Calculated properties

PBEsol predicts that fluorite-type CoSi2 (Fm-3m) (-2.25% biaxial strain in the (110) plane, other dimensions held) has an average nearest-neighbor distance ⟨d_NN⟩ of 2.258 Å, a distance from cobalt to the closest atom in its first coordination shell of 2.258 Å and a first-shell Co bond distance (max.) of 2.274 Å.
PBE+D3(BJ) gives BiOBr (P4/nmm, tetragonal) (at the lattice parameters of BiOCl) an average nearest-neighbor distance ⟨d_NN⟩ of 2.580 Å and a Br-site bond length averaged over the 18 nearest neighbours of 3.457 Å.
LDA gives Au3Ag2Pt (P4mm, tetragonal) (at the lattice parameters of PtAg2Cu3) an average nearest-neighbor distance ⟨d_NN⟩ of 2.597 Å and a mean distance between the Au site and its first-shell neighbors of 2.716 Å.
PBE gives ZrCdCSe (P3m1, trigonal) (uniaxial [0001] strain of +2%, laterally clamped) an average nearest-neighbor distance ⟨d_NN⟩ of 2.232 Å, a distance from cadmium to the closest atom in its first coordination shell of 2.347 Å and a first-shell Cd bond distance (max.) of 2.347 Å.